DFT results

We ran HISS on a V_N–H pair near the Si3N4/GaN heterointerface on the polar faces (1.4 Å deep in GaN, interface 1, Ga-face (0001) GaN/Si3N4) (remark: one site in one model; shallow levels aren't counted; the passivant doesn't stay bonded at the defect; the defect moves or rebonds away from this site; a charge that is stable in HSE06 wasn't tried in r2SCAN; its depth differs with its charge) and found that its stable charge state at the VBM of GaN is 4 e and its stable charge q at the GaN conduction-band edge Fermi level position is -2 e.
We ran HSE06 on an N vacancy near the interface of Al2O3 on GaN(0001) (6.2 Å into the GaN from interface 2, the N face, (000-1), of GaN against Al2O3) (remark: one site in one model; shallow levels aren't counted) and found that its stable charge state at the VBM of GaN is 3 e and its stable charge q at the GaN conduction-band edge Fermi level position is -1 e.
We ran HSE06 on a V_O–H pair near the SiO2/GaN heterointerface on the polar faces (1.4 Å deep in a-SiO2 on N-face GaN (000-1), interface 2) (remark: one site in one model; shallow levels aren't counted; the passivant doesn't stay bonded at the defect; a nearby site is lower; a lower state of another sort isn't counted; includes a wider rearrangement of the stack) and found that its stable charge state at the VBM of GaN is 3 e and its stable charge q at the GaN conduction-band edge Fermi level position is 1 e.